DFT-PBEsol gives CaTeO3 (space group P21/c) (on the lattice of SrTeO3) a mean electron effective mass of 1.36 m_e.
DFT-PBEsol predicts that Cs3NbO4 (space group I-42m) has a mean electron effective mass of 0.50 m_e.
OFR2 gives Hf2SnS2Se4 (space group P3m1) (at 3 GPa) a mean electron effective mass of 0.42 m_e.
WC gives Rb2KAu3Bi2 (space group R-3m) a mean electron effective mass of 0.31 m_e.